{"compound": "tetragonal SrTiO3", "space_group": "No. 140", "system": "Al-on-Ti substitution (AlTi), charge +1, spin 1, about C1 symmetry, nucleus: Sr with 12 O at 2.66 to 2.86 Å, 2.84 Å from the atom with the most spin", "method": "hybrid DFT (HSE06)", "remark": "some of the distortion may be the host's own; the isotropic part lacks core polarization", "⁸⁷Sr principal hyperfine coupling constant of smallest magnitude [MHz]": 2.81, "strontium-87 hyperfine tensor eigenvalue with the middle absolute value [MHz]": 3.20, "⁸⁷Sr principal hyperfine coupling constant of largest magnitude [MHz]": 3.40}